Simulation summary

Calculations on Al4/Co(0001) (most stable three-dimensional or standing geometry) with RPBE yield a shortest intracluster Al–Al distance of 2.63 Å, a d_min to surface Co of 2.36 Å, a net Bader charge of the cluster of 2.32 e, a net spin magnetisation of the cluster by Hirshfeld partitioning of 0.1 μB and an E_adh (vs. isolated cluster at its as-adsorbed geometry, positive if bound) of 7.46 eV.